DFT results

Compound	Symmetry	Theory	Calculated bandgap energy [eV]
Li2Ba3Cd2As4	P-3m1	r2SCAN+rVV10	0.66